Calculated properties

crystal	case	theory	remark	mean d(M–O_2c) at the P⁻ surface [Å]	⟨q_Bader⟩ of O bound to 2 cations at the P− face [e]	mean d(M–O_3c) at the P⁻ surface [Å]	⟨q_Bader⟩ of O bound to 3 cations at the P− face [e]
slab model of the orthorhombic Pca21 Hf0.5Zr0.5O2 (011) surface (free-standing, 4 cation layers)	polarization along the c axis, alternating Hf/Zr layers, bare surfaces	r2SCAN+rVV10	not checked against measurements; it may have no barrier to the lower form; only metastable	2.01	-1.24	2.12	-1.32